Computed values

BEEF-vdW run on MgY3Ag4 (P4/mmm), neutral Y vacancy (site 1 of 3), 32-atom cell, from the pure elements (remark: doubtful: it includes the strain energy of another functional's geometry) finished: defect formation enthalpy ΔH_f = 1.44 eV
HSE06 run on Al5Ga3Sb8 (R3m, #160), Sb_i[0], 48-atom simulation cell, with respect to the elemental phases (remark: doubtful: it includes the strain energy of another functional's geometry) finished: defect formation enthalpy ΔH_f = 3.40 eV
r²SCAN run on Cu2HfSSe2 (P-1), neutral Xe interstitial, 24-atom cell, from the pure elements finished: defect formation enthalpy ΔH_f = 6.67 eV
HSE06 run on CoMg (Fd-3m, #227), Co_i[0], 24-atom supercell, Mg-rich conditions (remark: doubtful: it includes the strain energy of another functional's geometry) finished: defect formation enthalpy ΔH_f = 1.37 eV
PBEsol+D3(BJ) run on Mg7O8Zn (P4/mmm, #123), V_Mg[0] (site 4 of 4), 32-atom simulation cell, with respect to the elemental phases (remark: doubtful: it includes the strain energy of another functional's geometry) finished: defect formation enthalpy ΔH_f = 8.25 eV
PET-MAD-S 1.6 (machine-learned potential) run on Cu9In2Sc (C2/m, #12), V_In[0], 36-atom simulation cell, with respect to the elemental phases finished: defect formation enthalpy ΔH_f = 1.53 eV
r2SCAN+SOC run on Hf2TiGe2 (P4/mbm), neutral Hf vacancy, 30-atom cell, from the pure elements (remark: doubtful: it includes the strain energy of another functional's geometry) finished: defect formation enthalpy ΔH_f = 3.26 eV
r2SCAN-L run on LaRu2GeP (I4mm), neutral Ru vacancy, 25-atom cell, from the pure elements (remark: doubtful: it includes the strain energy of another functional's geometry) finished: defect formation enthalpy ΔH_f = 1.47 eV
HSE06 run on In2Ga2AlN5 (Cm), neutral Ga interstitial, 30-atom cell, from the pure elements (remark: doubtful: it includes the strain energy of another functional's geometry) finished: defect formation enthalpy ΔH_f = 6.99 eV
GGA-PBEsol run on Hf4SSe (P-6m2, #187), Se_S[0], 24-atom simulation cell, with respect to the elemental phases finished: defect formation enthalpy ΔH_f = 0.85 eV
GGA-PBEsol run on rubidium magnesium trichloride (Pm-3m, #221), V_Cl[0], 40-atom simulation cell, with respect to the elemental phases finished: defect formation enthalpy ΔH_f = 4.37 eV
MACE-MPA-0 (machine-learned potential) run on HfGe2Si3N8 (C2/m), neutral N vacancy (next to 2 Ge and 2 Si), 56-atom cell, from the pure elements finished: defect formation enthalpy ΔH_f = 2.69 eV
PET-MAD-S 1.6 (machine-learned potential) run on Hf4BN2 (Cmcm), neutral H interstitial, 42-atom cell, from the pure elements finished: defect formation enthalpy ΔH_f = -0.46 eV
HSE06 run on InNa2S4Tl (P2/m, #10), V_Na[0] (site 2 of 2), 32-atom simulation cell, with respect to the elemental phases (remark: doubtful: it includes the strain energy of another functional's geometry) finished: defect formation enthalpy ΔH_f = 3.59 eV
HSE06 run on SrPd3Au2 (P6/mmm), neutral Au vacancy, 36-atom cell, from the pure elements (remark: doubtful: it includes the strain energy of another functional's geometry) finished: defect formation enthalpy ΔH_f = 1.27 eV
r²SCAN run on B4InPSb4 (I-4, #82), V_Sb[0], 30-atom simulation cell, with respect to the elemental phases finished: defect formation enthalpy ΔH_f = 1.62 eV
MACE-MPA-0 (machine-learned potential) run on Al3GeIrSnY3 (P3, #143), Ge_Al[0], 27-atom simulation cell, with respect to the elemental phases finished: defect formation enthalpy ΔH_f = 0.52 eV
PET-OMAD-S (machine-learned potential) run on GeNTi2 (R-3m, #166), V_N[0], 28-atom simulation cell, with respect to the elemental phases finished: defect formation enthalpy ΔH_f = 4.47 eV
r²SCAN run on Ba5Pd2Sn (Fmmm, #69), V_Pd[0] (site 2 of 2), 32-atom simulation cell, with respect to the elemental phases (remark: doubtful) finished: defect formation enthalpy ΔH_f = 1.30 eV
HSE06+D3(BJ) run on SnSSe (P63mc), neutral Se vacancy, 24-atom cell, from the pure elements (remark: doubtful: it includes the strain energy of another functional's geometry) finished: defect formation enthalpy ΔH_f = 1.87 eV
optB88-vdW run on MoPd6Ti (Pmm2, #25), V_Pd[0] (site 3 of 4), 32-atom simulation cell, with respect to the elemental phases (remark: doubtful: it includes the strain energy of another functional's geometry) finished: defect formation enthalpy ΔH_f = 1.65 eV
GAM run on lithium triniobate (P1, #1), V_O[0] (site 4 of 8), 36-atom simulation cell, with respect to the elemental phases (remark: doubtful: it includes the strain energy of another functional's geometry) finished: defect formation enthalpy ΔH_f = 4.15 eV
r²SCAN run on CoHfMnNb (F-43m, #216), O_i[0], 32-atom simulation cell, with respect to the elemental phases (remark: doubtful: it includes the strain energy of another functional's geometry) finished: defect formation enthalpy ΔH_f = -3.10 eV
WC run on LaAuGa5 (P4/mmm), neutral Au vacancy, 28-atom cell, from the pure elements (remark: doubtful: it includes the strain energy of another functional's geometry) finished: defect formation enthalpy ΔH_f = 1.40 eV